First-principles data

We ran evGW0 on AlGeTe3 (P-31m, trigonal) and found that its calculated bandgap energy is 2.00 eV.

We ran G0W0 with spin-orbit coupling on strontium aluminum niobate (Fm-3m, cubic) and found that its calculated bandgap energy is 5.06 eV.

When Br4CdIn2 (Pbam, orthorhombic) is calculated with an optimally tuned hybrid with spin-orbit coupling, the calculated bandgap energy is 3.29 eV.

We ran HSE06 hybrid DFT on NiIn15Sb8P8 (C2) and found that its calculated bandgap energy is 0.00 eV.

When Al7MnO32Ru8 (P-1, triclinic) is calculated with HSE06 hybrid DFT, the calculated bandgap energy is 0.27 eV.

We ran r²SCAN+U on V7(PO4)6 (P-1) and found that its calculated bandgap energy is 0.29 eV.

We ran r²SCAN+rVV10 on N5OTi6 (C2/m, monoclinic) and found that its calculated bandgap energy is 0.00 eV.

When Sr3CaO4 (Pm-3m) is calculated with PBE0, the calculated bandgap energy is 5.60 eV.